## NaTlO (#59)
r²SCAN+rVV10 results
volume: 19.4 Å³/atom